Calculated properties

crystal & symmetry & method & remark & result \\
\hline
Mg$_2$Mo$_3$O$_8$ (magnesium molybdenum oxide) & P6$_3$mc, No. 186 & r2SCAN+U & - & electron effective mass for density of states calculations 17 m₀; conduction-band effective DOS at 300 K 1.7e+21 per cm³; spacing of the two lowest CBs 0.00 eV; effective mass (holes) 18 m₀; DOS effective mass m*$_{DOS}$ (holes) 24 m₀; effective valence band density of states (300 K) 2.9e+21 per cm³ \\
MgHf$_2$Pt$_9$ intermetallic & P4/mmm, No. 123 & DFT (r2SCAN) & - & N(E$_F$) with SOC 0.56 per eV per atom; SOC-corrected cohesive energy 5.98 eV/atom \\
Mg$_2$In$_2$Bi intermetallic & P4/mbm, No. 127 & r2SCAN+rVV10 & - & In 5s contribution to N(E$_F$) in states per eV per In atom 0.11; In 5p contribution to N(E$_F$) in states per eV per In atom 0.38; Bi 6s contribution to N(E$_F$) in states per eV per Bi atom 0.030; Bi 6p contribution to N(E$_F$) in states per eV per Bi atom 0.53 \\
BaLa2(Te3O8)(TeO3)2 & C2/c & DFT (r2SCAN) & - & volume per atom 16.7 Å3/atom \\
Ag$_2$Ta$_2$O$_7$ (silver tantalum oxide) & Fd$\bar{3}$m, No. 227 & DFT (r2SCAN) & - & occupation n_4d per Ag atom 9.5; barycentre of the filled part of the Ag 4d band referenced to the Fermi energy -2.29 eV; occupation n_5d per Ta atom 2.3; barycentre of the filled part of the Ta 5d band referenced to the Fermi energy -3.92 eV; occupation n_2p per O atom 4.9; barycentre of the filled part of the O 2p band referenced to the Fermi energy -2.46 eV \\
Cr$_7$Te$_8$ (chromium telluride) & C2/m, No. 12 & DFT (r2SCAN) & - & N(E$_F$) with SOC 0.33 per eV per atom \\
Mn$_3$Cr$_4$CmO$_{12}$ & Im$\bar{3}$, No. 204 & r2SCAN+U & - & closest Mn–O contact distance 1.93 Å; closest Cr–O contact distance 1.98 Å; minimum Cm–O interatomic distance 2.62 Å \\
BaIn$_2$Te$_2$S$_2$ & Cccm, No. 66 & r2SCAN+rVV10 shifted to the HSE06 gap & - & theoretical absorption onset relative to the band gap 0.30 eV; lowest photon energy with direct absorption coefficient α$_{dir}$ ≥ 10 μm⁻¹ 3.00 eV; direct optical absorption coefficient α at λ = 589 nm 0.00 per μm; ideal solar cell efficiency for a 0.5 μm thick absorber with direct absorption only 6.3 % \\
Cs$_2$Hf$_2$O$_5$ (cesium hafnium oxide) & C2/m, No. 12 & DFT (r2SCAN) & - & distance to the convex hull 39 meV atom⁻¹; E$_{coh}$ 6.17 eV/atom; mass density 6.38 g/cc; SOC-corrected formation energy -3.024 eV/atom \\
C$_8$H$_6$AgF$_6$N$_4$P & Fdd2, No. 43 & r2SCAN+rVV10 & - & closest C–H contact distance 1.08 Å; closest C–N contact distance 1.33 Å; first-neighbor distance r(C–C) 1.39 Å; closest P–F contact distance 1.61 Å; closest Ag–N contact distance 2.24 Å \\
GaSb$_3$(PO$_4$)$_6$ & R3, No. 146 & DFT (r2SCAN) & - & G 51.6 GPa; E-modulus 125 GPa; negative ratio of transverse to axial strain 0.21; mass density 3.79 g/cc; bulk modulus 71.8 GPa; universal elastic anisotropy index 0.47 \\
vacancy-ordered double perovskite dipotassium hexachloropalladate & - & DFT (r2SCAN) & - & energy separation between the two highest valence bands 0.00 eV \\
CsTaNiS$_3$ (cesium tantalum nickel sulfide) & P2$_1$/m, No. 11 & DFT (r2SCAN) & - & ΔE$_f$ -1.17 eV/atom \\
C$_7$H$_3$NO$_4$Pb & P2$_1$/c, No. 14 & r2SCAN+rVV10 & - & theoretical smallest direct gap 3.24 eV; theoretical band gap including spin-orbit coupling 3.07 eV \\
Ca$_2$Cu$_4$AgGa$_3$ intermetallic & P$\bar{4}$m2, No. 115 & DFT (r2SCAN) & - & ΔE$_f$ -0.26 eV/atom \\
Sr$_2$Cu$_4$GeSb$_3$ & P$\bar{4}$m2, No. 115 & DFT (r2SCAN) & metallic, and in good metals electrons carry most of the heat & Pugh ratio (K/G) 2.54; compressional wave velocity 3.99 km s⁻¹; transverse sound velocity 2.02 km s⁻¹; average sound velocity 2.27 km s⁻¹; characteristic Debye temperature Θ 244 K; κ$_L$,min 0.58 W/(m·K) \\